Calculated properties

Within r2SCAN+U, Cr2 Ga1 O6 Sc1 [No. 146] is found to have a B/G of 2.09, a longitudinal sound velocity vL of 8.40 km s⁻¹, a shear wave velocity of 4.54 km s⁻¹, a mean sound speed of 5.06 km s⁻¹, a Debye temperature of 696 K and a κph,min of 2.1 W/m·K.
Within r²SCAN, Ag5 Ga1 La6 [No. 71] is found to have a CIELAB lightness L* of 77, a CIE a* of 1, a color parameter b* of 4 and a CIELAB chroma C* of 4.
Within r²SCAN, Rh5 Sn4 Sr2 [No. 69] is found to have an average volume per atom of 22.0 Å³/atom.
Within r²SCAN, Cd1 O6 Pt1 Pu1 [No. 163] is found to have an average volume per atom of 13.2 Å³/atom.